LAK on r2SCAN geometries predicts that a Ga atom (bonded to 5 O; 3.92 Å from the defect) at an O vacancy (charge +2; the missing O was bonded to 2 In and 1 Ga; nearest metals In at 2.3 Å, Ga at 2.9 Å, In at 3.0 Å, Ga at 3.7 Å and Ga at 3.8 Å) in a-InGaZnO4 (remark: such values missed their lab check; a learned potential made the glass) has a ⁷¹Ga QCC (C_Q) of 18.0 MHz.